First-principles data

Formula  Space group  experimental value  Method  Result
WCo3Ni4  I4/mmm, tetragonal  -  r2SCAN  μ0M 0.85 T; spin polarization at the Fermi level -48 %
K2AmCl8  C2/m  -  r2SCAN+rVV10  μ0M 0.17 T
Ce3Pd5Si  Imma, orthorhombic  -  r2SCAN  μ0M 0.18 T; spin polarization at the Fermi level 38 %
Ni6RhIr  P-6m2, hexagonal  -  r2SCAN  μ0M 0.87 T; spin polarization at the Fermi level -80 %
Ni2MnGa  I4/mmm  Ni2MnGa (Heusler, Fm-3m): saturation magnetisation = 0.603 T (290 K)  r2SCAN  μ0M 1.15 T; spin polarization at the Fermi level -2 %
Ti13Si3  Pmm2, orthorhombic  -  r2SCAN  μ0M 0.009 T; spin polarization at the Fermi level -6 %
V6MnFe  P4/mmm  -  r2SCAN  μ0M 0.24 T; spin polarization at the Fermi level -53 %
Ca6NpO8  Fm-3m, cubic  -  r2SCAN+U  μ0M 0.15 T